DFT results

Q: What does r2SCAN+rVV10//rev-vdW-DF2 give for the reaction Mo(PhEt)2* → Mo(PhEt)* + PhEt* on Mo(110) precovered with 9.1 O per nm² (1.75 nm² cell, PhEt: ethylbenzene) (remark: the same calculation in rev-vdW-DF2 missed its lab check on clean surfaces' barriers; includes a transfer of charge that depends on the cell, and is probably overstated; the path may rise further; only an estimate, as no saddle converged)?
A: The forward activation barrier from the adsorbed reactant is 0.83 eV.

Task: estimate the optB86b-vdW on r2SCAN geometries result for a substitutional Os impurity at the Si site in orthorhombic nickel monosilicide (NiSi) (Pnma) (remark: not checked against measurements).
Answer: heat of solution of osmium (references: bulk Os and bulk Si) 3.09 eV